First-principles data

* SiO₂(101) (α-cristobalite, single SiOH: 4.9 nm⁻²), C atom (in a molecule with no bond to the surface; bonded to 2 H, N and C; one of 2 alike) of intact adsorbed ethylenediamine, coverage 0.61 per nm²: r2SCAN ΔSCF on r2SCAN+rVV10 geometries (remark: not checked against measurements) core-level C 1s binding-energy shift (relative to C bonded to 2 H, N and C in gaseous ethylenediamine) 0.54 eV, initial-state part of the C 1s shift (relative to C bonded to 2 H, N and C in gaseous ethylenediamine) 1.23 eV, final-state (screening) part of the C 1s shift (relative to C bonded to 2 H, N and C in gaseous ethylenediamine) -0.69 eV